Computed values

- RbScTe2 (P63/mmc): LDA (remark: doubtful) static dielectric constant κ 16.4
- GaNbO4 (P2/c): PBEsol static dielectric constant κ 26.4
- BaSnF6 (Fm-3m), -1.6% biaxial strain in the (001) plane: PBEsol static dielectric constant κ 4.9
- Ag3VS3Se (R3m): PBEsol (remark: doubtful) static dielectric constant κ 6.9
- ordered Mg0.25Cd0.25Zn0.5Te0.25S0.75 (Cm): PBEsol (remark: doubtful) static dielectric constant κ 9.6
- orthorhombic BaSi2 (Pnma), -3% uniaxial deformation along [010]: PBEsol (remark: doubtful) static dielectric constant κ 20.4
- BaBi2O6 (P-31m): PBEsol static dielectric constant κ 12.4
- ordered Zn0.2Cd0.8S0.2Se0.8 (Imm2): r2SCAN (remark: doubtful) static dielectric constant κ 10.0
- NaRb2TlF6 (R-3), (0001) biaxial strain, ε = -2.25%: PBEsol static dielectric constant κ 11.0
- SrPtTeO6 (P312), biaxially strained by -4.5% in the (0001) plane, cell otherwise fixed: PBEsol static dielectric constant κ 8.4
- ordered In0.5Sc0.5BN2 (I-42m): r2SCAN static dielectric constant κ 18.5
- Li2ZnSiS4 (I-42m): PBEsol static dielectric constant κ 7.5
- CaPbTe2 (R-3m): PBEsol static dielectric constant κ 27.3
- CsHS (P21/m), in the unit cell of RbHS: r2SCAN static dielectric constant κ 6.4
- Sr2ScSbO6 (R-3): r2SCAN+D3(BJ)-ATM static dielectric constant κ 20.5 [experimental value: Sr2ScSbO6 (tetragonal): static permittivity 12.5 (at 1 MHz)]
- cotunnite HfO2 (Pnma), (001) biaxial strain, ε = -1.2%: PBEsol static dielectric constant κ 23.6 [experimental value: HfO2 (phase not stated): static permittivity 25 (gate dielectric)]